Calculated properties

r²SCAN predicts that KSr3Ta4O12 (P-6m2, hexagonal) (remark: the magnetic order is undecided) has a total magnetic moment per atom of 0.0 μB per atom. r2SCAN+U gives the (20-21) surface plane of Ba3HfTa2Se9 (P63/mmc, hexagonal) (remark: may be polar) a surface energy γ of 0.5 J/m2. AMSET (on HSE06's bands) predicts that rhombohedral GeSe (wavelength: 940, thickness: 800, diameter: 10, bias: 2.8, gap: HSE06, bands: hse06) has an electron mobility in the photodiode of 228.8 cm2/V·s and a mobility μp of holes in the photodiode material of 141.0 cm2/V·s. HSE predicts that MgBr2 (P42/mnm, tetragonal) has a calculated band gap of 4.4 eV. In the lab, MgBr2 (P-3m1) shows a band gap of 8.2 eV.